{"formula": "ZrPt3", "sg": "I4/mmm", "case": "on the lattice of ZrAl3", "xc": "DFT-r2SCAN", "mean distance to the nearest neighbour [Å]": 2.788, "mean distance from the Pt site to its 12 nearest neighbours [Å]": 2.920}
{"formula": "AuAgCl5", "sg": "C2/m", "xc": "DFT-r2SCAN", "mean distance to the nearest neighbour [Å]": 2.330, "lattice constant a [Å]": 11.75, "lattice constant b [Å]": 4.830, "lattice constant c [Å]": 7.516, "β of the conventional cell [°]": 111.4, "mean distance from the Cl site to its first shell of neighbours [Å]": 2.336}
{"formula": "lutetium chloride (LuCl3)", "sg": "P63/m, #176", "case": "lattice parameters set to NpCl3 values", "xc": "DFT-PBEsol", "mean distance to the nearest neighbour [Å]": 2.811, "mean distance from the Lu site to its 9 nearest neighbours [Å]": 2.827}
{"formula": "Cd3ZnSe4", "sg": "P-43m, #215", "case": "lattice parameters set to Cd3ZnS4 values", "xc": "DFT-PBEsol", "mean distance to the nearest neighbour [Å]": 2.410, "mean distance from the Se site to its 4 nearest neighbours [Å]": 2.475}
{"formula": "Mn2CuGe", "sg": "P4/mmm, #123", "case": "moments alternating up-down-up-down", "xc": "DFT-PBEsol", "mean distance to the nearest neighbour [Å]": 2.571}
{"formula": "ruthenium tetroxide (RuO4)", "sg": "C2/c, #15", "xc": "r²SCAN+D3(BJ)", "remark": "doubtful", "mean distance to the nearest neighbour [Å]": 1.688}
{"formula": "AlPb2NbO6", "sg": "Amm2, #38", "case": "lattice parameters set to ScPb2NbO6 values", "xc": "DFT-r2SCAN", "mean distance to the nearest neighbour [Å]": 2.002, "mean distance from the Al site to its 6 nearest neighbours [Å]": 2.082}
{"formula": "Pb5STe2Se2", "sg": "Imm2, #44", "case": "+1.5% strain along the [010] axis, no transverse cell relaxation", "xc": "DFT-HSE06", "mean distance to the nearest neighbour [Å]": 3.074, "shortest distance from Pb to its first shell of neighbours [Å]": 3.007, "longest distance from Pb to its first shell of neighbours [Å]": 3.253}
{"formula": "Ti2Cr2N3", "sg": "I4/mmm, #139", "case": "strained +6.75% in shear between [110] and [001]", "xc": "DFT-r2SCAN", "mean distance to the nearest neighbour [Å]": 1.988, "shortest distance from Cr to its first shell of neighbours [Å]": 1.989, "longest distance from Cr to its first shell of neighbours [Å]": 2.065}
{"formula": "Co2Pt3", "sg": "C2/m", "case": "on the lattice of Co2Ni3", "xc": "DFT-PBEsol", "mean distance to the nearest neighbour [Å]": 2.408, "mean distance from the Pt site to its 12 nearest neighbours [Å]": 2.455}
{"formula": "Y2Au3Si", "sg": "Pmm2, #25", "case": "(100) in-plane biaxial strain of +1.5%, no out-of-plane cell relaxation", "xc": "DFT-r2SCAN", "mean distance to the nearest neighbour [Å]": 2.753, "shortest distance from Au to its first shell of neighbours [Å]": 2.512, "longest distance from Au to its first shell of neighbours [Å]": 3.587}
{"formula": "SbScSeTe2", "sg": "R3m, #160", "case": "lattice parameters set to SbGaSeTe2 values", "xc": "r²SCAN+D3(BJ)", "mean distance to the nearest neighbour [Å]": 2.859, "mean distance from the Sc site to its 6 nearest neighbours [Å]": 2.829}
{"formula": "MnIr3Al2", "sg": "P-3m1", "case": "spins up-down-up-down", "xc": "DFT-PBEsol", "mean distance to the nearest neighbour [Å]": 2.582}
{"formula": "güggenite (MgCu2O3)", "case": "+1% strain along the [100] axis, no transverse cell relaxation", "xc": "DFT-r2SCAN", "mean distance to the nearest neighbour [Å]": 1.935, "shortest distance from Cu to its first shell of neighbours [Å]": 1.901, "longest distance from Cu to its first shell of neighbours [Å]": 2.041}
{"formula": "ruthenium(III) oxide (Ru2O3)", "sg": "Cmcm, #63", "case": "lattice parameters set to Fe2O3 values", "xc": "DFT-r2SCAN", "mean distance to the nearest neighbour [Å]": 2.055, "mean distance from the Ru site to its first shell of neighbours [Å]": 2.150}
{"formula": "Ba2Co3P3", "sg": "Immm, #71", "case": "lattice parameters set to Ba2Pd3P3 values", "xc": "DFT-r2SCAN", "mean distance to the nearest neighbour [Å]": 2.584, "mean distance from the Co site to its first shell of neighbours [Å]": 2.433}
{"formula": "Sc2AsSb", "sg": "R-3m", "case": "+1.5% biaxial strain in the (10-10) plane, other dimensions held", "xc": "DFT-r2SCAN", "mean distance to the nearest neighbour [Å]": 2.817, "shortest distance from Sb to its first shell of neighbours [Å]": 2.942, "longest distance from Sb to its first shell of neighbours [Å]": 2.960}
{"formula": "LiMgCoPb", "sg": "F-43m, #216", "case": "lattice parameters set to LiMgPtPb values", "xc": "DFT-PBEsol", "mean distance to the nearest neighbour [Å]": 2.843, "mean distance from the Co site to its 8 nearest neighbours [Å]": 2.843}
{"formula": "Sr5CaLi4", "sg": "P4/mmm, #123", "case": "lattice parameters set to Sr5CaMg4 values", "xc": "DFT-r2SCAN", "mean distance to the nearest neighbour [Å]": 3.670, "mean distance from the Li site to its 8 nearest neighbours [Å]": 3.640}
{"formula": "Ba3Mg2Cu2Bi4", "sg": "P-3m1, #164", "case": "(0001) in-plane biaxial strain of +2%, no out-of-plane cell relaxation", "xc": "DFT-r2SCAN", "mean distance to the nearest neighbour [Å]": 3.094, "shortest distance from Ba to its first shell of neighbours [Å]": 3.598, "longest distance from Ba to its first shell of neighbours [Å]": 3.694}
{"formula": "Ti3Si5C8", "sg": "P3m1, #156", "case": "lattice parameters set to Zr3Si5C8 values", "xc": "DFT-r2SCAN", "mean distance to the nearest neighbour [Å]": 1.981, "mean distance from the Ti site to its 4 nearest neighbours [Å]": 2.079}
{"formula": "Mg2CrTaN4", "sg": "P2/m, #10", "case": "+1.5% strain along the [100] axis, no transverse cell relaxation", "xc": "DFT-HSE06", "mean distance to the nearest neighbour [Å]": 2.126, "shortest distance from Mg to its first shell of neighbours [Å]": 2.198, "longest distance from Mg to its first shell of neighbours [Å]": 2.230}
{"formula": "IrWO4", "sg": "I41md, #109", "case": "+1.6% strain along the [100] axis, no transverse cell relaxation", "xc": "DFT-r2SCAN", "mean distance to the nearest neighbour [Å]": 1.972, "shortest distance from Ir to its first shell of neighbours [Å]": 2.020, "longest distance from Ir to its first shell of neighbours [Å]": 2.094}
{"formula": "Sc4C3", "sg": "I-43d", "case": "-2.4% biaxial strain in the (110) plane, other dimensions held", "xc": "DFT-HSE06", "mean distance to the nearest neighbour [Å]": 2.224, "shortest distance from Sc to its first shell of neighbours [Å]": 2.222, "longest distance from Sc to its first shell of neighbours [Å]": 2.245}